Simulation summary

- Zr3Ir2Si3 (space group Cmcm): r2SCAN Vzz at the Ir nucleus -6.44 ×10²¹ V/m², Ir quadrupolar asymmetry parameter ηQ 0.97, modulus of the iridium nuclear quadrupole coupling e²Qq/h 127 MHz, position of the highest-frequency peak in the iridium NQR spectrum 72.9 MHz
- Ba2GeP2 (space group P2_1/c): r2SCAN + SOC (remark: The undoped crystal's own electrons and holes change the coefficient by 10 μV/K or more up to 10¹⁸ per cm³ at 600 K and up to 10¹⁹ at 900 K, and the second set's often at heavier doping and lower temperature too. Those values, of which some even have their sign reversed, hang on the gap, and on giving electrons and holes the same relaxation time. r2SCAN usually makes a gap too narrow. HSE06 gives these bands a gap of 0.94 eV) intrinsic electrical conductivity in the most conductive direction divided by the relaxation time at 300 K 6.1e-06 ×10¹⁸ per Ω m s, second-largest eigenvalue of the σ/τ tensor at zero doping and 300 K 3.6e-06 ×10¹⁸ per Ω m s